LAK gives PtNi3Al4 (space group Cmmm) a density of states within about 0.2 eV of the Fermi level of 0.394 states/eV per atom.
GGA-PBE predicts that SrGe2 (space group P6/mmm) has a density of states within about 0.2 eV of the Fermi level of 0.424 states/eV per atom and a mean Fermi velocity of 6.975 10⁵ m/s.
rev-vdW-DF2 predicts that Ti2PtPdSi4 (space group Pm) (+1% uniaxial strain along [010]) has a density of states within about 0.2 eV of the Fermi level of 0.421 states/eV per atom.
RPBE gives Ba2PbSnSe6 (space group P4/mmm) (remark: doubtful) a density of states within about 0.2 eV of the Fermi level of 0.584 states/eV per atom.
GGA-PBEsol gives Nb4AsP3 (space group C2) (+1% biaxial strain in the (010) plane) (remark: doubtful) a density of states within about 0.2 eV of the Fermi level of 0.115 states/eV per atom.
r2SCAN+D3(BJ) gives body-centered cubic Rb (+1% uniaxial strain along [001]) a density of states within about 0.2 eV of the Fermi level of 0.820 states/eV per atom, a mean Fermi velocity of 8.158 10⁵ m/s, an energy relative to the unstrained cell of -0.057 meV/atom and a uniaxial stress, positive in tension of -0.015 GPa.
r²SCAN gives Hf4ZrCN4 (space group Imm2) (-2.4% biaxial strain in the (001) plane, other dimensions held) a density of states within about 0.2 eV of the Fermi level of 0.261 states/eV per atom, an energy relative to the unstrained cell of 30.89 meV/atom and a mean in-plane stress, positive in tension of -18.14 GPa.
GGA-PBEsol gives ordered Sn0.25Ge0.375Si0.375 (space group Cm) a density of states within about 0.2 eV of the Fermi level of 0.063 states/eV per atom.